First-principles data

HSE06 band edges on the r2SCAN+rVV10 line-up gives a short-circuited SrRuO<sub>3</sub>/PbTiO<sub>3</sub>/SrRuO<sub>3</sub> (001) capacitor with a tetragonal P4mm film and RuO<sub>2</sub>-terminated electrodes (17 cation planes thick, ending in PbO, cubic perovskite SrRuO3 strained to fit the film, abrupt single-domain model, with Sr in place of all the outermost cations at its top interface, polarized away from the top interface) (remark: this method missed its lab check; sensitive to spin; a band edge is near the Fermi level in r2SCAN+rVV10, so carriers may spill into the film) an electron SBH at the interface on the tail side of the polarization vector of 2.15 eV, an electron injection barrier at the electrode to which the polarization points of 0.67 eV, a p-type SBH (polarization away from the interface) of 0.70 eV and a hole injection barrier at the electrode to which the polarization points of 2.18 eV.
DD-r2SCAN predicts that nitrogen-site arsenic (As<sub>N</sub>) in β-silicon nitride (N site with 3 Si ligands, mean bond length 1.74 Å, net spin moment 1 μB when the charge is +1 and 0 μB when it is 0, metastable geometry at charge +1) (remark: one charge is never the lowest (negative U); such barriers missed their lab check, and real ones can be far lower) has a Marcus hole-capture barrier, q = 0 of 0.00 eV.
HISS gives missing O atom with N added, near the boundary of amorphous HfO<sub>2</sub> on amorphous In<sub>2</sub>O<sub>3</sub> (1.3 angstroms inside the In<sub>2</sub>O<sub>3</sub> (amorphous) from interface 1) (remark: one site in one model; a nearby site is lower; a lower state of another sort isn't counted; a lower structure may be missing; includes a wider rearrangement of the stack; an unsure charge correction; not checked against measurements) an energy required to remove the N atom to a free atom, with the Fermi level at the VBM of amorphous In<sub>2</sub>O<sub>3</sub> of 8.26 eV, an energy gain on capture of a free N atom (positive if bound), Fermi level at the centre of the a-In<sub>2</sub>O<sub>3</sub> gap of 5.30 eV and an energy required to remove the N atom to a free atom, with the Fermi level at the CBM of amorphous In<sub>2</sub>O<sub>3</sub> of 2.65 eV.
HSE06-D3(BJ)//r2SCAN+rVV10 gives the reaction InCl(g) → InCl* (adsorption of a growth species) on H-covered InP(001)-2×2 (one H on each dimer, 1.39 nm² cell) (remark: not checked against measurements) an adsorption energy (negative if bound) of -1.20 eV.
HISS gives a vacancy of Hf in monoclinic HfO2 in P21/c (net spin 1 μB at charge +1 and 0 μB at charge 0) (remark: the same atoms are lower as another defect; such barriers missed their lab check, and real ones can be far lower) a ΔE<sub>b</sub> for electron capture, q = +1 (classical, from potential energy curves along the configuration coordinate) of 2.23 eV and a nonradiative electron capture barrier in the Marcus approximation, charge state +1 before capture of 2.49 eV.
rev-vdW-DF2 predicts that the decomposition of surface-bound Mo(CO)<sub>2</sub> to surface-bound Mo(CO) and CO on silicon-terminated tetragonal MoSi<sub>2</sub>(112) (remark: this method missed its lab check) has a reaction barrier measured from the adsorbed reactant of 1.56 eV.
r2SCAN-D4//ωB97X-D3(BJ) predicts that the gas-phase dissociative electron attachment e⁻ + CH2FCF2 → CH2=CF2 + F⁻ (parent molecule: 1,1,2-trifluoroethyl radical) (remark: not checked against measurements) has a thermochemical threshold E<sub>th</sub>(0 K) of -1.12 eV.
CCSD(T)//ωB97X-D3(BJ) gives the gas-phase dissociative electron attachment e⁻ + AlH(OtBu) → AlH + OtBu⁻ (remark: not checked against measurements) a thermochemical threshold E<sub>th</sub>(0 K) of 1.65 eV.
optB88-vdW//rev-vdW-DF2 predicts that NbI adsorbed on Si-terminated NbSi2(10-12) (remark: the same calculation in rev-vdW-DF2 missed its lab check) has an E<sub>form</sub> (ref. Nb(s), HI(g), H<sub>2</sub>(g)) of -2.04 eV.
PBEsol on r2SCAN geometries predicts that one impact of a neutral 15 eV Ar atom on Si(100)-(2×1), with one Br on each dimer atom (incident along the normal, on a line that passes 0.93 Å from Br 2.1 Å above the top and 0.70 Å from Si at the top, slab at 0 K, at the moment of the greatest force on the projectile) (remark: not checked against measurements; one trajectory, not a mean) has a potential energy referenced to the undisturbed surface and a distant projectile of 7.82 eV.
r2SCAN + T-matrix and Boltzmann transport gives gallium-site calcium (Ca<sub>Ga</sub>) in indium gallium zinc oxide (ZnInGaO<sub>4</sub>) in R3m (ordered cell, defect charge -1, defect density 1e20 cm⁻³, scattering by free carriers not included) (remark: this method missed its lab check on dopants that give free carriers; the real, disordered material conducts heat much less well) a mean inverse phonon lifetime at 0.5 THz from the defect mass difference alone of 0.0010 ns⁻¹, a mean inverse phonon lifetime at 1 THz from the defect mass difference alone of 0.016 ns⁻¹, a mean inverse phonon lifetime at 1.5 THz from the defect mass difference alone of 0.080 ns⁻¹, a mean inverse phonon lifetime at 2 THz from the defect mass difference alone of 0.23 ns⁻¹, a mean inverse phonon lifetime at 3 THz from the defect mass difference alone of 0.43 ns⁻¹ and a mean inverse phonon lifetime at 4 THz from the defect mass difference alone of 1.8 ns⁻¹.
DD-PBE0 on HSE06 geometries predicts that a fluorine interstitial defect (F<sub>i</sub>) in bixbyite indium(III) oxide in Ia-3 (charge 0, spin 1/2, about C1 symmetry, nucleus: In with 6 O at 2.16 to 2.26 Å and 1 F at 2.17 Å, 2.17 Å from the atom with the most spin) (remark: the isotropic part lacks core polarization) has an indium-115 isotropic HFC constant of -66.2 MHz and an axial component of the ¹¹⁵In hyperfine tensor, (A∥ − a<sub>iso</sub>)/2 of -1.10 MHz.
PBEsol ΔSCF on r2SCAN geometries predicts that F on C's site in 4H-SiC in P63mc (4H polytype, charge +1, on the C site with 4 Si at 1.89 Å, atom: Si with 1 F at 1.80 Å and 3 C at 1.82 to 1.86 Å, 1.8 Å from the defect) (remark: such values missed their lab check; the frozen core may make Si's shifts 10 to 20% too large) has a silicon 2p core-electron binding energy minus its value at the same site in the defect-free lattice of 1.32 eV and a Si 2p core-level binding energy shift relative to the average over Si sites in the perfect crystal of 1.35 eV.
r2SCAN+rVV10 gives the perovskite modification of BaSnO<sub>3</sub> (stress-free, space group Pm-3m) (remark: not checked against measurements) an O character of the VBM of 0.99, a Sn weight at the conduction band minimum (CBM) of 0.70 and an O weight at the conduction band minimum (CBM) of 0.29.
HSE06 on r2SCAN geometries (VASP) gives Sb_Ga at the ESF on the (111) plane in gallium arsenide (GaAs) in F-43m (charge q = 0, vs. the same site in the bulk crystal) (remark: not checked against measurements) a segregation energy E<sub>seg</sub> (negative if favorable) in locally cubic stacking, 1.2 Å from the fault center on the anion-face side of -0.172 eV, a site energy at 2.0 Å from the fault center toward the cation face (hexagonal stacking) of -0.083 eV and a segregation energy in a cubic-stacked layer 5.3 Å from the fault centre towards the cation face of -0.174 eV.
LDA gives anatase TiO<sub>2</sub>:Be,F (1 Be replacing Ti, 2 F replacing O, 16-formula-unit cell) (most favorable arrangement found, P1 symmetry, no external stress, a ≤ b in the ideal anatase frame) (remark: not checked against measurements; includes local shifts around the defects) an average polar displacement of Ti along a of 0.004 Å, a mean polar off-centring of titanium along the b axis of 0.009 Å and a mean Ti polar displacement along the c axis of 0.009 Å.